rhombohedral Zr4SO3H4Br4 (space group R3m) by revTPSS (remark: doubtful: it includes the strain energy of another functional's geometry) → formation energy referenced to the R3m phases of ZrSHBr and ZrOHBr 1.912 meV atom⁻¹